DFT results

* K2CuP [Cmcm, #63]: HSE06 total magnetic moment per atom 0.00 μB/atom